Relaxed structures from a DFT study of the gas-phase abstraction Sc(N(CH3)2)3 + OH → Sc(CH3NCH2)(N(CH3)2)2 + H2O

They can include metastable forms and fragments. Learned potentials proposed many of the starting structures.

The reactants' complex (6 C, 19 H, 3 N, 1 O and 1 Sc atoms, doublet), relaxed in ωB97X-D3(BJ):
30
pbc="F F F"
Sc -0.318 0.97 0.196
C 2.655 0.784 -0.617
H 3.58 0.889 -0.016
H 2.923 0.201 -1.523
H 2.334 1.789 -0.931
N 1.615 0.138 0.146
C 1.973 -1.193 0.562
H 2.202 -1.849 -0.303
H 2.875 -1.18 1.205
H 1.158 -1.656 1.139
C 0.191 0.313 -2.796
H 1.152 -0.17 -3.066
H 0.354 1.399 -2.718
H -0.51 0.128 -3.633
N -0.337 -0.206 -1.558
C -0.553 -1.629 -1.593
H 0.383 -2.183 -1.81
H -0.954 -1.986 -0.632
H -1.279 -1.9 -2.384
C -1.681 -1.036 2.176
H -2.717 -1.418 2.052
H -1.441 -1.108 3.258
H -1.013 -1.741 1.652
N -1.525 0.305 1.666
C -2.396 1.239 2.352
H -2.188 1.286 3.442
H -2.267 2.259 1.951
H -3.468 0.974 2.24
O -0.265 2.826 -0.249
H -0.482 3.755 -0.209
